{"formula": "bare (10-10) surface of GaN", "case": "ordered monolayer of the carboxylic acid C7H5F9O2 (R-COOH → RCOO* + H*, R = 1H,1H,2H,2H-perfluorohexyl, H* on a surface anion), surface density 3.04 molecules per nm², 1 in each cell", "xc": "optB88-vdW on rev-vdW-DF2 geometries", "remark": "not checked against measurements", "reaction energy per molecule (from the uncoated surface and the gas, negative if favourable) [eV]": -4.34}
{"formula": "H interstitial near the Si2N2O–Si(001) interface", "case": "0.5 Å deep in the Si from interface 1, bonds to 1 Si at charge +1 vs. 1 Si at charge -1", "xc": "TASK", "remark": "one site in one model; shallow levels aren't counted; includes a wider rearrangement of the stack", "stable charge with the Fermi level at the VBM of Si [e]": 1, "stable charge with the Fermi level at the CBM of Si [e]": -1}
{"formula": "decomposition of Al(CH3)2ClF* to Al(CH3)ClF* + CH3* on D0₂₃-structured (I4/mmm) ZrAl3(110) with Al termination", "xc": "optB88-vdW//rev-vdW-DF2", "remark": "this method puts whole depositions too far uphill", "reaction energy (each species adsorbed separately) [eV]": -0.09}
{"formula": "gas-phase reaction Al(CH3CH(CH3)O)(CH3)(NH2) + NH3 → Al(CH3CH(CH3)O)(NH2)2 + CH4", "xc": "transition-state theory with Eckart tunneling on PBE0-D3(BJ)//ωB97X-D3(BJ)", "remark": "the same calculation in ωB97M-V missed its lab check on rates", "log10 of the rate constant in cm³ molecule⁻¹ s⁻¹ (100 °C, high-pressure limit)": -17.2, "log10 of the rate constant in cm³ molecule⁻¹ s⁻¹ (200 °C, high-pressure limit)": -16.4, "log10 of the rate constant in cm³ molecule⁻¹ s⁻¹ (300 °C, high-pressure limit)": -15.9, "log10 of the rate constant in cm³ molecule⁻¹ s⁻¹ (400 °C, high-pressure limit)": -15.4}
{"formula": "gas-phase reaction Hf(NiPr2)(OMe)3 → Hf(OMe)3 + NiPr2", "xc": "PBE0-D3(BJ)", "remark": "not checked against measurements", "reaction entropy at 298 K and 1 bar [J/(mol K)]": 207}
{"formula": "antipolar orthorhombic (Pbca) HfO2 with Ca on 6.25% of the cation sites and compensating vacancies on 3.12% of the O sites", "case": "clamped to the polar phase's (111) plane at -2% biaxial strain, in its own lowest orientation, one quasi-random Hf30Ca2O62 cell", "xc": "r2SCAN+rVV10", "volume per cation site [Å³]": 32.75, "mean in-plane stress (positive if tensile) [GPa]": -6.1}
{"formula": "amorphous InGaZnO4 with a surface OH density of 6.9 nm⁻²", "case": "band of the O-H stretch of OH bonded to Al and Zn (one mode per cell) at the reacting site after the step O-AlCl2* + H2O → O-AlCl(OH)* + HCl (earlier: AlCl3 monomer binds at O-H and loses Cl as HCl), 1.2 nm² per periodic cell", "xc": "r2SCAN+rVV10", "remark": "one small patch, and a learned potential made the glass; noisy force constants; the product may have lower forms", "Cartesian force constant between the bond's two atoms (along the bond) [eV/Å²]": 49.9}
{"formula": "gaseous ScCl2(NiPr2)", "case": "name: dichloro(diisopropylamido)scandium", "xc": "binary-encounter-Bethe (BEB) theory on Hartree-Fock orbitals with an ωB97M-V threshold", "remark": "not checked against measurements", "total electron-impact ionization cross section at 70 eV [Å²]": 26.5, "total electron-impact ionization cross section at 100 eV [Å²]": 25.9, "total electron-impact ionization cross section at 200 eV [Å²]": 20.5, "total electron-impact ionization cross section at 500 eV [Å²]": 12.0, "total electron-impact ionization cross section at 1000 eV [Å²]": 7.29}
{"formula": "bare Ru(0001)", "case": "band of the Co-C stretch of CH bonded to two C and Co (mixed with the skeletal bend at CH bonded to two C and Co; one mode per cell) at the reacting site after the step CoCp(CO)2 → Co(C5H5)(CO)* + CO*, 1.0 nm² cell", "xc": "rev-vdW-DF2", "remark": "not checked against measurements; the product may have lower forms", "infrared intensity (per cell, field normal to the surface) [km/mol]": 0.1}
{"formula": "a-In-Ga-O (cation ratio In:Ga = 1:2)", "case": "O atom (neighbours Ga at 1.86 Å (which has 5 O), In at 2.01 Å (5 O), In at 2.21 Å (5 O)), pristine, quenched model 2, 1 eV broadening, energies calibrated against the measured ZnO peak", "xc": "LAK with a full core hole on r2SCAN geometries", "remark": "not checked against measurements; a learned potential made the glass", "peak cross-section of the O K-edge absorption (1st of 4 peaks) [Mb]": 0.69, "peak cross-section of the O K-edge absorption (2nd of 4 peaks) [Mb]": 0.99, "peak cross-section of the O K-edge absorption (3rd of 4 peaks) [Mb]": 0.71, "peak cross-section of the O K-edge absorption (4th of 4 peaks) [Mb]": 0.56}
{"formula": "V_O in amorphous In-Si-Zn-O (In:Si:Zn = 3:1:2 at. ratio)", "case": "site mean, E_F set to the CBM, μ = ½E(O2)", "xc": "DFT-r2SCAN", "remark": "a learned potential made the glass; not checked against measurements; some of its traps are shallow in r2SCAN, and may ionise in a larger cell", "formation energy (charge 0) [eV]": 3.67}
{"formula": "clean monoclinic HfO2(001) surface", "case": "etch step CF3I(g) → CF3 (on 1 O) + I (on 2 Hf), with the surface's O-Hf and Hf-O formed, and O-Hf and Hf-O parted (CF3I breaking its C-I bond), 1.06 nm² slab cell", "xc": "RPBE//r2SCAN+rVV10", "remark": "not checked against measurements; the surface is metastable, as it has a lower form", "adsorption energy before reaction (negative if bound) [eV]": 0.17, "reaction energy (from the separated reactants to the product) [eV]": -1.43}